We ran PBEsol on rescaled r2SCAN geometries on vacancy-trapped sulfur in cubic Mo [Im3̄m, cubic] (S coordination: 13 Mo, incl. E_f(vacancy), S source: S₂ gas) (remark: not checked against measurements) and found that its heat of solution without zero-point correction is 0.03 eV and its energy of dissolution (r2SCAN ZPVE included) is 0.04 eV.
When Al_B in hexagonal ZrB₂ [P6/mmm, hexagonal] (rich conditions defined by equilibrium with the elemental solids or by vacancy formation energies falling to zero, other intermetallic or compound phases disregarded) is calculated with RPBE on r2SCAN geometries (remark: not checked against measurements; may not be converged with the cell's size), the solution energy of Al under Zr-rich conditions, relative to bulk Al is 1.83 eV and the solution energy of Al under B-rich conditions, relative to bulk Al is 3.32 eV.
When Ni on Zr's site in ZrN [Fm-3m] (rich limits set by the pure elements or spontaneous vacancies, ignoring other compounds) is calculated with DFT (r2SCAN) (remark: not checked against measurements), the solution energy of Ni under Zr-rich conditions, relative to bulk Ni is 3.30 eV and the solution energy of Ni under N-rich conditions, relative to bulk Ni is 1.08 eV.
When Ru interstitial in hydrogenated amorphous silicon carbonitride (a-SiCN:H, 39 at.% H) (charge state +1, EF at midgap, averaged over the lowest-energy site of each cell) is calculated with DFT (r2SCAN) (remark: not checked against measurements; the glass is a bond-switching model; the glass settled further in some cells), the dissolution energy relative to bulk Ru is 3.25 eV and the formation energy with μ_Ru set to the energy of an isolated Ru atom is -3.03 eV.